Simulation summary

NaTbSe2 in R-3m by r2SCAN+rVV10 -> bulk over shear modulus 1.49, longitudinal sound speed 3.88 km/s, transverse sound speed 2.31 km/s, mean sound speed 2.56 km/s, Debye temperature 259 K, minimum lattice thermal conductivity 0.55 W/(m K)
Ni3Pd3S8 in R-3m by DFT-r2SCAN (remark: metallic, and in good metals electrons carry most of the heat) -> bulk over shear modulus 3.73, longitudinal sound speed 5.38 km/s, transverse sound speed 2.39 km/s, mean sound speed 2.70 km/s, Debye temperature 315 K, minimum lattice thermal conductivity 0.87 W/(m K)
spinel HgCr2Se4 by DFT-r2SCAN -> bulk over shear modulus 2.66, longitudinal sound speed 4.09 km/s, transverse sound speed 2.05 km/s, mean sound speed 2.29 km/s, Debye temperature 241 K, minimum lattice thermal conductivity 0.57 W/(m K); vs observed: Debye temperature = 540 K (spinel, high temperature range)
Ba3SrAu2 in C2/m by r2SCAN+rVV10 (remark: metallic, and in good metals electrons carry most of the heat) -> bulk over shear modulus 2.17, longitudinal sound speed 2.02 km/s, transverse sound speed 1.08 km/s, mean sound speed 1.21 km/s, Debye temperature 100 K, minimum lattice thermal conductivity 0.18 W/(m K)